DFT results

[HSE06] UN2 in Fm-3m, (111) surface, 18.1 Å film: surface energy = 1.1 J m-2